Calculated properties

pristine Si(100) in the p(2×2) buckled-dimer reconstruction after an uptake of 13.5 H atoms nm⁻², recoil ejection of SiH3 from the surface, recoil group: whole SiH3, direction: outward normal, surface attachment: 1 Si-Si bond, depth of group's Si below highest atom: 0.90 Å, cell: 1.18 nm², temperature: 0 K
functional: r2SCAN molecular dynamics
remark: not checked against measurements
estimated residual outward kinetic energy of SiH3 after escape, for a recoil energy of 3.858 eV: 0.12 eV
estimated residual outward kinetic energy of SiH3 after escape, for a recoil energy of 4.417 eV: 0.85 eV